We ran r²SCAN+rVV10 on the reaction F(g) → F(surface) on F adsorbed on clean Mo(100), coverage 5.1 nm⁻² (0.79 nm² cell) (remark: this method missed its lab check; r2SCAN+rVV10's magnetism here may be an artefact) and found that its mean ΔE_rxn from zero up to this coverage is -5.45 eV.